We ran mTASK on Sr2AlInBi4 (space group Pmma) (2 + 2 superlattice) (remark: doubtful: the k-mesh, or the interpolation on it, may be too coarse) and found that its DOS within ~0.4 eV of EF is 0.362 states/eV per atom.
We ran DFT-PBEsol on LaDyCo4B2C2 (space group Amm2) (1 + 1 superlattice) (remark: not the ground state) and found that its DOS within ~0.4 eV of EF is 0.826 states/eV per atom, its spin polarisation near the Fermi level is -51.48 % and its largest on-site spin moment is 4.677 μB.
When YCu3P2 (space group P-3m1) is calculated with DFT (LDA), the cell volume per atom is 14.1 A^3/atom.
We ran DFT-PBEsol on HfZr2N (space group Cmc21) and found that its cell volume per atom is 17.3 A^3/atom.
We ran DFT-PBEsol on Pu2Ir3Rh3B4 (space group P6/mmm) (superlattice with 2/2 periodicity) and found that its formation energy per atom is -0.63 eV/atom.
We ran LC-ωPBE on SiSn (space group F-43m) and found that its calculated energy gap is 5.11 eV.
We ran PET-MAD-S 1.6 (machine-learned potential) on TiAlB4 (space group P6/mmm) (superlattice with 1/1 periodicity) and found that its c44 is 42.97 GPa and its Poisson's ratio νH in the Hill approximation is 0.263.
When Cr2P (space group Fm-3m) is calculated with DFT (LDA), the DOS within ~0.4 eV of EF is 1.454 states/eV per atom, the spin polarisation near the Fermi level is 15.80 % and the largest on-site spin moment is 1.134 μB.